Calculated properties

We ran r2SCAN+U on RaNiOsO6 in P312, no. 149 and found that its magnitude of the Ni spin magnetic moment with spin-orbit coupling is 1.63 Bohr magnetons. When Fr2CeAgBr6 in Fm-3m is calculated with r2SCAN+U shifted to the HSE06 gap, the threshold energy for direct absorption of 10 per micrometer is 6.90 eV, the direct-transition absorption coefficient α(589 nm) is 0.00 per μm and the ideal solar cell efficiency η (thickness L = 0.5 μm, direct absorption) is 0.0 %.